- hydrogen-passivated Si(111) surface with one H per outermost Si atom, O atom (bonded to Ru, and to Si of the surface; one of 2 alike) of intact adsorbed RuO4, adsorption density 0.87 nm⁻²: PBEsol ΔSCF on r²SCAN+rVV10 geometries (remark: its lab check passed, but had no case like this; at best metastable, as a reacted form is lower; a bond of the surface opens; less sure, as electrons probably drifted into a level that the hole pulls down) O 1s XPS peak position on a binding-energy scale zeroed at the adsorbate-free surface's vacuum level and calibrated with one measured line 535.76 eV
- α-cristobalite SiO2(101) with 4.9 single silanols per nm², surface O atom (bonded to H and Si, and to Al of the adsorbate; 0.1 Å below the adsorbate-free surface's top heavy atom) beside the adsorbed product of the step O-AlMe2* + H2O → O-AlMe(OH)* + CH4 (earlier: AlMe3 monomer binds at O-H and loses Me as CH4), coverage 0.61 per nm²: HSE06 ΔSCF on r²SCAN+rVV10 geometries (remark: its lab check passed, but had no case like this; the product may have lower forms) O 1s XPS peak position on a binding-energy scale zeroed at the adsorbate-free surface's vacuum level and calibrated with one measured line 540.02 eV, O 1s binding energy shift relative to the substrate peak 2.07 eV
- clean TiN(100) slab, O atom (in OH; bonded to H, and to Ti of the surface; donating an H bond to O; one of 2 alike) of reacted H2O2 (split into 2 × OH (on Ti)), adsorption density 0.86 nm⁻²: PBEsol ΔSCF on r²SCAN+rVV10 geometries (remark: its lab check passed, but had no case like this; other products may be lower) O 1s core-level binding energy relative to E<sub>F</sub> (calibrated against one experimental peak) 530.57 eV
- hydroxylated m-HfO<sub>2</sub>(-111) with terminal and bridging OH coverages of 2.3 and 2.3 nm⁻², surface O atom (bonded to 2 Hf, and to B of the adsorbate; 0.6 Å below the adsorbate-free surface's top heavy atom) beside intact adsorbed BCl3, adsorption density 0.76 nm⁻²: r²SCAN ΔSCF on r²SCAN+rVV10 geometries (remark: its lab check passed, but had no case like this; a bond of the surface opens) O 1s XPS peak position on a binding-energy scale zeroed at the adsorbate-free surface's vacuum level and calibrated with one measured line 536.22 eV, O 1s binding energy shift relative to the substrate peak 1.02 eV, initial-state contribution to the O 1s core-level shift relative to the substrate peak 0.33 eV, final-state contribution to the O 1s core-level shift relative to the substrate peak 0.69 eV
- hydroxylated (0001) surface of wurtzite ZnO with 5.6 bridging OH groups per nm², surface O atom (bonded to Zn, and to Hf of the adsorbate; 0.6 Å above the adsorbate-free surface's top heavy atom) beside the adsorbed product of the step O-H* + HfCl4 → O-HfCl3* + HCl, adsorption density 0.92 nm⁻²: PBEsol ΔSCF on r²SCAN+rVV10 geometries (remark: its lab check passed, but had no case like this; the slab has an unscreened polarization field; the slab's own field lowers the top's lines by roughly 0.2 eV against the substrate's; the product may have lower forms) O 1s XPS peak position on a binding-energy scale zeroed at the adsorbate-free surface's vacuum level and calibrated with one measured line 532.67 eV, O 1s binding energy shift relative to the substrate peak -0.86 eV
- adsorbate-free Ru (0001) facet, O atom (in CHO2; bonded to H and C) of reacted HCOOH (split into CHO2 (on Ru) and H (on Ru)), adsorption density 0.99 nm⁻²: r²SCAN ΔSCF on r²SCAN+rVV10 geometries (remark: other products may be lower) O 1s core-level binding energy relative to E<sub>F</sub> (calibrated against one experimental peak) 533.22 eV
- clean AlN(10-10) slab, O atom (in O2; bonded to O, and to Al of the surface; one of 2 alike) of reacted H2O2 (split into O2 (on Al) and 2 × H (on N)), adsorption density 1.08 nm⁻²: PBEsol ΔSCF on r²SCAN+rVV10 geometries (remark: its lab check passed, but had no case like this; other products may be lower; less sure, as electrons probably drifted into a level that the hole pulls down) O 1s XPS peak position on a binding-energy scale zeroed at the adsorbate-free surface's vacuum level and calibrated with one measured line 535.68 eV
- clean (111) facet of bixbyite-structured In<sub>2</sub>O<sub>3</sub>, surface O atom (bonded to H and 3 In; 0.1 Å above the adsorbate-free surface's top heavy atom) beside reacted EtSH (split into C2H5S (on In) and H (on O)), adsorption density 0.56 nm⁻²: r²SCAN ΔSCF on r²SCAN+rVV10 geometries (remark: its lab check passed, but had no case like this; other products may be lower) O 1s XPS peak position on a binding-energy scale zeroed at the adsorbate-free surface's vacuum level and calibrated with one measured line 537.00 eV, O 1s binding energy shift relative to the substrate peak 2.06 eV, initial-state contribution to the O 1s core-level shift relative to the substrate peak 0.94 eV, final-state contribution to the O 1s core-level shift relative to the substrate peak 1.12 eV
- monoclinic ZrO<sub>2</sub>(-111) hydroxylated to 4.5 bridged OH groups/nm², surface O atom (bonded to 3 Zr, and to Mo of the adsorbate; 1.1 Å below the adsorbate-free surface's top heavy atom) beside the adsorbed product of the step O-H* + MoO2Cl2 → O-MoO2Cl* + HCl, adsorption density 0.75 nm⁻²: r²SCAN ΔSCF on r²SCAN+rVV10 geometries (remark: its lab check passed, but had no case like this; the product may have lower forms) O 1s XPS peak position on a binding-energy scale zeroed at the adsorbate-free surface's vacuum level and calibrated with one measured line 534.67 eV, O 1s binding energy shift relative to the substrate peak 0.01 eV, initial-state contribution to the O 1s core-level shift relative to the substrate peak 0.04 eV, final-state contribution to the O 1s core-level shift relative to the substrate peak -0.03 eV
- a-Al<sub>2</sub>O<sub>3</sub>/ZnO(11-20), mean line of the regular O atoms inside the amorphous Al2O3 in a stack: HSE06 ΔSCF (remark: one small model of the interface; includes this model's interface dipole) E<sub>B</sub>(O 1s) vs. ZnO VBM, calibrated on one measured line 528.71 eV
- clean RuAl(110) slab, O atom (bonded to C, and to Al and Ru of the surface) of intact adsorbed HCHO, adsorption density 1.00 nm⁻²: RPBE ΔSCF on r²SCAN+rVV10 geometries (remark: its lab check passed, but had no case like this) O 1s core-level binding energy relative to E<sub>F</sub> (calibrated against one experimental peak) 531.15 eV
- structurally distorted (100)-oriented cubic TaN with a bare surface, O atom (bonded to O, and to Ta of the surface; one of 2 alike) of intact adsorbed O2, adsorption density 0.65 nm⁻²: r²SCAN ΔSCF on r²SCAN+rVV10 geometries (remark: its lab check passed, but had no case like this; the thin slab distorts; the surface is metastable, as it has a lower form; the slab is probably too thin, so it may be 0.4 eV off; at best metastable, as a reacted form is lower) O 1s core-level binding energy relative to E<sub>F</sub> (calibrated against one experimental peak) 530.89 eV
- model structure 3 for the SiO<sub>2</sub>-on-Si(001) system, mean line of the regular O atoms inside the amorphous SiO2 in a stack: HSE06 ΔSCF (remark: one small model of the interface) E<sub>B</sub>(O 1s) relative to the Si VBM, calibrated with one experimental line 532.31 eV
- amorphous HfO2 between TaN(001) electrodes, O atom (bonded to 4 Hf at 2.14 to 2.81 Å and 1 Ta at 2.16 Å; 2.0 Å into the amorphous HfO2 from the electrode's outer plane) in a stack: PBEsol ΔSCF on r²SCAN geometries (remark: atoms' shifts narrowly missed their lab check; one small model of the interface; the oxide's binding energies are probably too high) O 1s core-level binding energy referenced to E<sub>F</sub> and calibrated against one experimental peak 531.18 eV
- a-Al<sub>2</sub>O<sub>3</sub> (7.2 OH/nm²), surface O atom (bonded to H and 2 Al; donating an H bond to Cl; 2.4 Å below the adsorbate-free surface's top heavy atom) beside reacted SiMe3Cl (split into C3H9Si (on O) and Cl (with no bond to the surface)), adsorption density 0.90 nm⁻²: r²SCAN ΔSCF on r²SCAN+rVV10 geometries (remark: its lab check passed, but had no case like this; one small patch, and a learned potential made the glass; the surface is metastable, as it has a lower form; other products may be lower) O 1s XPS peak position on a binding-energy scale zeroed at the adsorbate-free surface's vacuum level and calibrated with one measured line 538.14 eV, O 1s binding energy shift relative to the substrate peak 2.11 eV, initial-state contribution to the O 1s core-level shift relative to the substrate peak 1.53 eV, final-state contribution to the O 1s core-level shift relative to the substrate peak 0.58 eV
- Hf<sub>0.5</sub>Zr<sub>0.5</sub>O<sub>2</sub> (orthorhombic, (100) orientation) on Al<sub>2</sub>O<sub>3</sub> (amorphous), mean line of the regular O atoms inside the orthorhombic Hf0.5Zr0.5O2 in a stack: HSE06 ΔSCF (remark: one small model of the interface; the alloy is an ordered stand-in) core-level O 1s binding energy (from the valence band maximum of orthorhombic Hf0.5Zr0.5O2, calibrated to one measured line) 527.25 eV
- bare β-Si3N4(0001), O atom (bonded to C, and to Si of the surface) of intact adsorbed CO, coverage 0.67 per nm²: r²SCAN ΔSCF on r²SCAN+rVV10 geometries (remark: its lab check passed, but had no case like this; the surface is metastable, as it has a lower form; less sure, as electrons probably drifted into a level that the hole pulls down) O 1s XPS peak position on a binding-energy scale zeroed at the adsorbate-free surface's vacuum level and calibrated with one measured line 538.52 eV
- gaseous 2,2,6,6-tetramethyl-3,5-heptanedione (enol) (Hthd), O atom (bonded to H and C; donating an H bond to O), one molecule in free space: HSE06 ΔSCF on r²SCAN+rVV10 geometries O 1s XPS binding energy on the vacuum scale with single-line experimental calibration 538.28 eV, O 1s binding energy shift relative to O bonded to 2 H in gas-phase H<sub>2</sub>O -1.62 eV
- a-InGaZnO<sub>4</sub> (6.9 OH/nm²), surface O atom (bonded to H and Ga, and to Al of the adsorbate; donating an H bond to O; 0.2 Å below the adsorbate-free surface's top heavy atom) beside intact adsorbed AlEt3, adsorption density 0.86 nm⁻²: HSE06 ΔSCF on r²SCAN+rVV10 geometries (remark: its lab check passed, but had no case like this; one small patch, and a learned potential made the glass; the surface is metastable, as it has a lower form; at best metastable, as a reacted form is lower) O 1s XPS peak position on a binding-energy scale zeroed at the adsorbate-free surface's vacuum level and calibrated with one measured line 537.06 eV, O 1s binding energy shift relative to the substrate peak 2.52 eV
- Mo(110)-(2×1)-O (θ = 1/2, 3-fold hollow sites), O atom (bonded to C, and to 2 Mo of the surface) of intact adsorbed benzaldehyde, adsorption density 0.89 nm⁻²: PBEsol ΔSCF on r²SCAN+rVV10 geometries (remark: its lab check passed, but had no case like this) O 1s core-level binding energy relative to E<sub>F</sub> (calibrated against one experimental peak) 531.11 eV
- Ir(111)-(2×2) with 0.25 ML of O in fcc sites, surface O atom (bonded to H and 2 Ir; 0.4 Å above the adsorbate-free surface's top heavy atom) beside the adsorbed product of the step RuCp2 → C10H9Ru* + H* (RuCp2 dissociates at a C-H bond of a ring), adsorption density 0.98 nm⁻²: PBEsol ΔSCF on r²SCAN+rVV10 geometries (remark: its lab check passed, but had no case like this; the product may have lower forms) O 1s core-level binding energy relative to E<sub>F</sub> (calibrated against one experimental peak) 530.51 eV
- fluorinated anatase TiO2(101), with 5.2 terminal F and 5.2 bridging F per nm²: PBEsol ΔSCF on r²SCAN+rVV10 geometries (remark: its lab check passed, but had no case like this) binding energy E<sub>b</sub> of the 1s level of interior oxygen approximately 8 Å deep (with respect to the vacuum level, aligned to one measured peak) 537.26 eV
- Al2O3 on As-terminated In0.5Ga0.5As(001), mean line of the regular O atoms inside the amorphous Al2O3 in a stack: HSE06 ΔSCF (remark: one small model of the interface; the alloy is an ordered stand-in) E<sub>B</sub>(O 1s) vs. In<sub>0.5</sub>Ga<sub>0.5</sub>As VBM, calibrated on one measured line 532.14 eV
- adsorbate-free W (110) facet, O atom (in C8H10O2Ru; bonded to C, and to W of the surface) of reacted tricarbonyl(2,3-dimethylbutadiene)ruthenium (split into C8H10O2Ru (on W) and CO (on W)), adsorption density 0.88 nm⁻²: RPBE ΔSCF on r²SCAN+rVV10 geometries (remark: its lab check passed, but had no case like this; other products may be lower) O 1s core-level binding energy relative to E<sub>F</sub> (calibrated against one experimental peak) 530.83 eV
- clean β-Ga<sub>2</sub>O<sub>3</sub>(010) slab, surface O atom (bonded to H and 2 Ga; 0.2 Å below the adsorbate-free surface's top heavy atom) beside reacted acetylacetone (enol) (split into C5H7O2 (on Ga) and H (on O)), adsorption density 0.73 nm⁻²: PBEsol ΔSCF on r²SCAN+rVV10 geometries (remark: its lab check passed, but had no case like this; the surface is metastable, as it has a lower form; other products may be lower) O 1s XPS peak position on a binding-energy scale zeroed at the adsorbate-free surface's vacuum level and calibrated with one measured line 537.97 eV, O 1s binding energy shift relative to the substrate peak 1.55 eV
- Si<sub>0.5</sub>Ge<sub>0.5</sub>(100)(2×1) surface with one hydrogen atom bonded to each end of every dimer, O atom (in CH3O2; bonded to C, and to Si of the surface) of reacted HCOOH (turned into CH3O2 (with H from the slab, on Si)), adsorption density 0.82 nm⁻²: PBEsol ΔSCF on r²SCAN+rVV10 geometries (remark: one random arrangement of the alloy; other products may be lower) O 1s XPS peak position on a binding-energy scale zeroed at the adsorbate-free surface's vacuum level and calibrated with one measured line 536.37 eV